Relaxed structures from a DFT study of the etch step (*Si)(*SiH)2SiH + NF2(g) → (*Si)(*SiH)2Si• + NHF2(g) (NF2• taking H) on Si(110), with one H on each top Si atom

They can include metastable forms, forms that only their symmetry keeps from distorting, and reference structures, such as a clean host or a free molecule. Many lattices were held, and may come from another functional. Learned potentials proposed many of the starting structures, and made any amorphous part.

A slab (2 F, 24 H, 1 N and 60 Si atoms, net moment 1 μB), relaxed in r2SCAN+rVV10 with the first 24 atoms held:
87
Lattice="11.531 0 0 0 10.8715 0 0 0 25" pbc="T T F"
H 0 0.874 6
H 3.844 0.874 6
H 7.687 0.874 6
H 1.922 3.203 6
H 5.766 3.203 6
H 9.609 3.203 6
H 0 6.309 6
H 3.844 6.309 6
H 7.687 6.309 6
H 1.922 8.639 6
H 5.766 8.639 6
H 9.609 8.639 6
Si 0 0 7.214
Si 3.844 0 7.214
Si 7.687 0 7.214
Si 1.922 4.077 7.214
Si 5.766 4.077 7.214
Si 9.609 4.077 7.214
Si 0 5.436 7.214
Si 3.844 5.436 7.214
Si 7.687 5.436 7.214
Si 1.922 9.513 7.214
Si 5.766 9.513 7.214
Si 9.609 9.513 7.214
Si 0 1.359 9.127
Si 3.843 1.359 9.126
Si 7.687 1.359 9.126
Si 1.921 2.717 9.127
Si 5.765 2.716 9.124
Si 9.609 2.717 9.127
Si 0 6.796 9.126
Si 3.843 6.796 9.126
Si 7.687 6.796 9.126
Si 1.921 8.154 9.127
Si 5.765 8.154 9.127
Si 9.609 8.154 9.127
Si -0.001 0 11.045
Si 3.843 0 11.044
Si 7.686 -0.001 11.044
Si 1.921 4.078 11.045
Si 5.764 4.078 11.039
Si 9.608 4.077 11.044
Si -0.001 5.436 11.044
Si 3.843 5.436 11.043
Si 7.686 5.436 11.042
Si 1.921 9.512 11.045
Si 5.764 9.513 11.045
Si 9.608 9.513 11.044
Si 3.842 1.361 12.961
Si 7.685 1.36 12.96
Si 11.53 1.361 12.962
Si 1.921 2.719 12.964
Si 5.764 2.719 12.954
Si 9.608 2.718 12.963
Si 3.843 6.792 12.963
Si 7.685 6.794 12.961
Si 11.53 6.795 12.962
Si 1.922 8.152 12.964
Si 5.763 8.153 12.963
Si 9.607 8.152 12.961
Si 1.921 4.086 14.874
Si 5.767 4.084 14.862
Si 9.607 4.085 14.872
Si 3.844 5.426 14.874
Si 7.687 5.427 14.87
Si 11.529 5.426 14.87
Si 1.92 9.522 14.87
Si 5.763 9.523 14.871
Si 9.606 9.521 14.868
Si 3.841 10.865 14.871
Si 7.685 10.864 14.869
Si 11.527 10.862 14.868
H 3.841 0.867 16.085
H 7.686 0.864 16.083
H 11.523 0.861 16.082
H 1.918 3.214 16.087
H 5.778 3.189 16.06
H 9.606 3.213 16.087
H 3.847 6.304 16.082
H 7.686 6.303 16.081
H 11.528 6.3 16.083
H 1.918 8.651 16.085
H 5.763 8.652 16.086
H 9.606 8.65 16.083
F 4.009 4.102 18.189
F 5.82 5.22 18.179
N 5.268 4.093 18.699

A slab (2 F, 24 H, 1 N and 60 Si atoms, net moment 1 μB), relaxed in r2SCAN+rVV10 with the first 24 atoms held:
87
Lattice="11.531 0 0 0 10.8715 0 0 0 25" pbc="T T F"
H 0 0.874 6
H 3.844 0.874 6
H 7.687 0.874 6
H 1.922 3.203 6
H 5.766 3.203 6
H 9.609 3.203 6
H 0 6.309 6
H 3.844 6.309 6
H 7.687 6.309 6
H 1.922 8.639 6
H 5.766 8.639 6
H 9.609 8.639 6
Si 0 0 7.214
Si 3.844 0 7.214
Si 7.687 0 7.214
Si 1.922 4.077 7.214
Si 5.766 4.077 7.214
Si 9.609 4.077 7.214
Si 0 5.436 7.214
Si 3.844 5.436 7.214
Si 7.687 5.436 7.214
Si 1.922 9.513 7.214
Si 5.766 9.513 7.214
Si 9.609 9.513 7.214
Si 0 1.359 9.127
Si 3.844 1.36 9.126
Si 7.688 1.36 9.126
Si 1.922 2.718 9.127
Si 5.766 2.717 9.125
Si 9.61 2.718 9.127
Si 0 6.795 9.127
Si 3.844 6.796 9.126
Si 7.688 6.796 9.126
Si 1.922 8.153 9.127
Si 5.766 8.153 9.127
Si 9.61 8.153 9.127
Si 0.001 0 11.044
Si 3.844 -0.001 11.043
Si 7.689 -0.001 11.043
Si 1.922 4.077 11.045
Si 5.767 4.079 11.04
Si 9.61 4.077 11.045
Si 0.001 5.436 11.045
Si 3.844 5.436 11.043
Si 7.689 5.436 11.044
Si 1.923 9.513 11.044
Si 5.767 9.513 11.044
Si 9.61 9.512 11.045
Si 0.002 1.359 12.962
Si 3.845 1.36 12.96
Si 7.689 1.359 12.961
Si 1.923 2.718 12.963
Si 5.767 2.717 12.954
Si 9.611 2.717 12.962
Si 0.001 6.794 12.964
Si 3.846 6.796 12.962
Si 7.688 6.796 12.963
Si 1.923 8.153 12.963
Si 5.767 8.156 12.963
Si 9.611 8.154 12.964
Si 1.925 4.084 14.872
Si 5.768 4.086 14.857
Si 9.611 4.083 14.871
Si 0.002 5.425 14.872
Si 3.845 5.427 14.87
Si 7.69 5.426 14.87
Si 1.925 9.522 14.871
Si 5.768 9.524 14.872
Si 9.611 9.523 14.872
Si 0.003 10.863 14.871
Si 3.846 10.865 14.87
Si 7.69 10.866 14.871
H 0.006 0.865 16.085
H 3.843 0.868 16.083
H 7.689 0.868 16.084
H 1.929 3.213 16.087
H 5.771 3.202 16.061
H 9.607 3.212 16.086
H 0.001 6.297 16.086
H 3.851 6.296 16.086
H 7.684 6.295 16.086
H 1.926 8.651 16.085
H 5.767 8.651 16.085
H 9.609 8.652 16.086
N 5.651 2.183 18.459
F 4.481 2.865 18.571
F 6.581 3.097 18.839

A slab (2 F, 24 H, 1 N and 60 Si atoms, net moment 1 μB), relaxed in r2SCAN+rVV10 with the first 24 atoms held:
87
Lattice="11.531 0 0 0 10.8715 0 0 0 25" pbc="T T F"
H 0 0.874 6
H 3.844 0.874 6
H 7.687 0.874 6
H 1.922 3.203 6
H 5.766 3.203 6
H 9.609 3.203 6
H 0 6.309 6
H 3.844 6.309 6
H 7.687 6.309 6
H 1.922 8.639 6
H 5.766 8.639 6
H 9.609 8.639 6
Si 0 0 7.214
Si 3.844 0 7.214
Si 7.687 0 7.214
Si 1.922 4.077 7.214
Si 5.766 4.077 7.214
Si 9.609 4.077 7.214
Si 0 5.436 7.214
Si 3.844 5.436 7.214
Si 7.687 5.436 7.214
Si 1.922 9.513 7.214
Si 5.766 9.513 7.214
Si 9.609 9.513 7.214
Si -0.001 1.361 9.126
Si 3.843 1.359 9.126
Si 7.688 1.36 9.125
Si 1.921 2.719 9.128
Si 5.765 2.714 9.118
Si 9.609 2.719 9.128
Si 0 6.795 9.127
Si 3.843 6.795 9.128
Si 7.687 6.795 9.128
Si 1.921 8.153 9.128
Si 5.765 8.153 9.128
Si 9.61 8.153 9.127
Si -0.001 0.004 11.044
Si 1.92 4.079 11.046
Si 5.764 4.08 11.027
Si 9.611 4.079 11.046
Si 0 5.44 11.047
Si 3.842 5.436 11.048
Si 7.687 5.435 11.048
Si 1.919 9.514 11.043
Si 5.766 9.51 11.048
Si 9.611 9.513 11.043
Si 3.842 10.868 11.042
Si 7.688 10.869 11.041
Si 5.764 2.703 12.935
Si 3.837 1.357 12.957
Si 7.693 1.358 12.956
Si 11.529 1.359 12.964
Si 1.919 2.72 12.964
Si 9.61 2.721 12.964
Si 0 6.798 12.966
Si 3.838 6.8 12.965
Si 7.69 6.795 12.967
Si 1.918 8.162 12.967
Si 5.765 8.152 12.97
Si 9.61 8.158 12.964
Si 5.761 4.134 14.763
Si 1.915 4.081 14.877
Si 9.613 4.078 14.881
Si 3.833 5.424 14.88
Si 7.694 5.421 14.883
Si 11.528 5.428 14.874
Si 1.921 9.53 14.878
Si 5.765 9.526 14.876
Si 9.609 9.523 14.873
Si 3.845 10.87 14.871
Si 7.687 10.866 14.867
Si 11.528 10.868 14.876
H 3.854 0.885 16.078
H 7.69 0.878 16.075
H 11.522 0.872 16.086
H 1.913 3.207 16.088
H 9.618 3.203 16.09
H 3.867 6.289 16.096
H 7.659 6.287 16.098
H 11.53 6.3 16.088
H 9.604 8.65 16.085
H 1.925 8.654 16.088
H 5.766 8.658 16.092
H 5.878 2.601 16.757
N 5.995 2.536 17.795
F 7.195 3.26 17.924
F 5.02 3.471 18.183

A slab (2 F, 24 H, 1 N and 60 Si atoms, net moment 1 μB), relaxed in r2SCAN+rVV10 with the first 24 atoms held:
87
Lattice="11.531 0 0 0 10.8715 0 0 0 25" pbc="T T F"
H 0 0.874 6
H 3.844 0.874 6
H 7.687 0.874 6
H 1.922 3.203 6
H 5.766 3.203 6
H 9.609 3.203 6
H 0 6.309 6
H 3.844 6.309 6
H 7.687 6.309 6
H 1.922 8.639 6
H 5.766 8.639 6
H 9.609 8.639 6
Si 0 0 7.214
Si 3.844 0 7.214
Si 7.687 0 7.214
Si 1.922 4.077 7.214
Si 5.766 4.077 7.214
Si 9.609 4.077 7.214
Si 0 5.436 7.214
Si 3.844 5.436 7.214
Si 7.687 5.436 7.214
Si 1.922 9.513 7.214
Si 5.766 9.513 7.214
Si 9.609 9.513 7.214
Si 0 1.359 9.126
Si 3.843 1.36 9.126
Si 7.688 1.36 9.126
Si 1.921 2.717 9.127
Si 5.766 2.717 9.125
Si 9.609 2.718 9.128
Si 0 6.796 9.127
Si 3.844 6.797 9.124
Si 7.688 6.796 9.126
Si 1.921 8.154 9.127
Si 5.766 8.154 9.126
Si 9.61 8.154 9.127
Si 0 0.001 11.045
Si 3.843 0.001 11.044
Si 7.687 0.001 11.044
Si 1.921 4.078 11.042
Si 5.765 4.078 11.04
Si 9.609 4.077 11.045
Si -0.001 5.436 11.044
Si 3.843 5.435 11.037
Si 7.687 5.436 11.043
Si 1.921 9.513 11.045
Si 5.765 9.514 11.044
Si 9.609 9.514 11.044
Si 0.001 1.361 12.962
Si 3.844 1.362 12.962
Si 7.687 1.361 12.962
Si 1.922 2.721 12.962
Si 5.765 2.721 12.958
Si 9.61 2.718 12.964
Si -0.001 6.795 12.963
Si 3.844 6.793 12.953
Si 7.686 6.797 12.96
Si 1.922 8.152 12.962
Si 5.764 8.154 12.96
Si 9.609 8.154 12.961
Si 1.921 4.088 14.872
Si 5.769 4.089 14.867
Si 9.608 4.087 14.872
Si 3.845 5.429 14.864
Si 7.689 5.431 14.869
Si 11.53 5.428 14.873
Si 1.923 9.521 14.87
Si 5.764 9.522 14.869
Si 9.609 9.522 14.869
Si 0.001 10.862 14.869
Si 3.843 10.865 14.871
Si 7.686 10.863 14.87
H 3.84 6.338 16.05
H 0 0.861 16.084
H 3.843 0.865 16.085
H 7.684 0.863 16.084
H 1.917 3.208 16.08
H 5.776 3.206 16.072
H 9.601 3.218 16.088
H 7.688 6.302 16.084
H 11.529 6.302 16.086
H 1.923 8.65 16.085
H 5.765 8.65 16.083
H 9.608 8.65 16.083
N 3.855 4.294 18.04
F 2.81 5.046 18.476
F 4.938 4.982 18.485

A slab (2 F, 24 H, 1 N and 60 Si atoms, net moment 1 μB), relaxed in r2SCAN+rVV10 with the first 24 atoms held:
87
Lattice="11.531 0 0 0 10.8715 0 0 0 25" pbc="T T F"
H 0 0.874 6
H 3.844 0.874 6
H 7.687 0.874 6
H 1.922 3.203 6
H 5.766 3.203 6
H 9.609 3.203 6
H 0 6.309 6
H 3.844 6.309 6
H 7.687 6.309 6
H 1.922 8.639 6
H 5.766 8.639 6
H 9.609 8.639 6
Si 0 0 7.214
Si 3.844 0 7.214
Si 7.687 0 7.214
Si 1.922 4.077 7.214
Si 5.766 4.077 7.214
Si 9.609 4.077 7.214
Si 0 5.436 7.214
Si 3.844 5.436 7.214
Si 7.687 5.436 7.214
Si 1.922 9.513 7.214
Si 5.766 9.513 7.214
Si 9.609 9.513 7.214
Si 0 1.359 9.127
Si 3.844 1.359 9.126
Si 7.687 1.359 9.127
Si 1.922 2.717 9.126
Si 5.766 2.717 9.125
Si 9.609 2.717 9.127
Si 0 6.796 9.126
Si 3.844 6.796 9.125
Si 7.687 6.796 9.126
Si 1.921 8.153 9.127
Si 5.765 8.154 9.127
Si 9.609 8.153 9.127
Si 0 -0.001 11.044
Si 3.844 0 11.044
Si 7.687 -0.001 11.044
Si 1.922 4.078 11.041
Si 5.765 4.078 11.041
Si 9.609 4.077 11.044
Si 0 5.436 11.044
Si 3.843 5.435 11.041
Si 7.687 5.436 11.044
Si 1.922 9.512 11.045
Si 5.765 9.512 11.045
Si 9.609 9.513 11.044
Si 0.001 1.361 12.961
Si 3.844 1.361 12.961
Si 7.686 1.36 12.961
Si 1.923 2.72 12.958
Si 5.765 2.72 12.959
Si 9.609 2.717 12.962
Si 0 6.795 12.962
Si 3.843 6.79 12.961
Si 7.686 6.795 12.962
Si 1.922 8.151 12.963
Si 5.763 8.152 12.963
Si 9.609 8.153 12.962
Si 1.92 4.084 14.868
Si 5.768 4.084 14.871
Si 9.61 4.085 14.871
Si 0 5.427 14.871
Si 3.844 5.425 14.874
Si 7.688 5.427 14.871
Si 1.922 9.521 14.87
Si 5.764 9.523 14.87
Si 9.609 9.523 14.869
Si 0.001 10.864 14.868
Si 3.843 10.865 14.87
Si 7.686 10.863 14.869
H 0.001 0.864 16.083
H 3.842 0.868 16.083
H 7.686 0.863 16.083
H 1.91 3.198 16.07
H 5.777 3.198 16.074
H 9.61 3.214 16.085
H 0.003 6.298 16.086
H 3.841 6.316 16.073
H 7.687 6.298 16.085
H 1.922 8.651 16.085
H 5.763 8.652 16.085
H 9.61 8.652 16.083
N 3.851 4.178 18.129
F 3.681 2.849 18.346
F 2.665 4.712 18.524

A slab (2 F, 24 H, 1 N and 60 Si atoms, net moment 1 μB), relaxed in r2SCAN+rVV10 with the first 24 atoms held:
87
Lattice="11.531 0 0 0 10.8715 0 0 0 25" pbc="T T F"
H 0 0.874 6
H 3.844 0.874 6
H 7.687 0.874 6
H 1.922 3.203 6
H 5.766 3.203 6
H 9.609 3.203 6
H 0 6.309 6
H 3.844 6.309 6
H 7.687 6.309 6
H 1.922 8.639 6
H 5.766 8.639 6
H 9.609 8.639 6
Si 0 0 7.214
Si 3.844 0 7.214
Si 7.687 0 7.214
Si 1.922 4.077 7.214
Si 5.766 4.077 7.214
Si 9.609 4.077 7.214
Si 0 5.436 7.214
Si 3.844 5.436 7.214
Si 7.687 5.436 7.214
Si 1.922 9.513 7.214
Si 5.766 9.513 7.214
Si 9.609 9.513 7.214
Si 0 1.36 9.126
Si 3.844 1.36 9.126
Si 7.688 1.36 9.125
Si 1.922 2.718 9.127
Si 5.766 2.717 9.126
Si 9.61 2.718 9.127
Si 0 6.795 9.126
Si 3.844 6.795 9.127
Si 7.688 6.796 9.126
Si 1.922 8.153 9.127
Si 5.766 8.153 9.127
Si 9.61 8.153 9.127
Si 1.923 4.078 11.045
Si 5.767 4.078 11.042
Si 9.61 4.078 11.045
Si 0.001 5.436 11.044
Si 3.846 5.437 11.045
Si 7.688 5.437 11.045
Si 1.922 9.511 11.045
Si 5.766 9.513 11.046
Si 9.61 9.512 11.044
Si 0.001 10.87 11.043
Si 3.844 10.87 11.042
Si 7.688 10.87 11.041
Si 0.001 1.359 12.96
Si 3.845 1.36 12.956
Si 7.69 1.359 12.957
Si 1.923 2.717 12.962
Si 5.768 2.717 12.957
Si 9.611 2.718 12.962
Si 0.002 6.793 12.963
Si 3.847 6.795 12.965
Si 7.687 6.796 12.964
Si 1.923 8.151 12.963
Si 5.767 8.158 12.969
Si 9.611 8.151 12.962
Si 1.924 4.082 14.872
Si 5.768 4.084 14.866
Si 9.61 4.083 14.872
Si 0.002 5.424 14.872
Si 3.845 5.424 14.872
Si 7.689 5.425 14.871
Si 1.924 9.522 14.869
Si 5.767 9.532 14.878
Si 9.612 9.521 14.868
Si 0.002 10.863 14.868
Si 3.842 10.869 14.866
Si 7.694 10.867 14.867
H 0.002 0.864 16.081
H 3.823 0.88 16.071
H 7.713 0.878 16.072
H 1.925 3.21 16.085
H 5.769 3.204 16.074
H 9.609 3.211 16.085
H 0.002 6.297 16.084
H 3.847 6.295 16.086
H 7.687 6.297 16.085
H 1.927 8.655 16.086
H 5.767 8.663 16.094
H 9.611 8.651 16.084
N 5.771 1.288 18.146
F 4.717 2.023 18.585
F 6.845 1.984 18.601
